First-principles data

- D022 tantalum trialuminide: PET-MAD-S 1.6 (machine-learned potential) formation energy -0.4 eV/atom [expt.: formation enthalpy -0.283 eV/atom (298 K)]